First-principles data

r2SCAN gives MoB (Pnma) a shear modulus of 151 GPa and a Young's modulus of 392 GPa. As measured, MoB (α, I41/amd) has a Young's modulus of 345 GPa (298 K).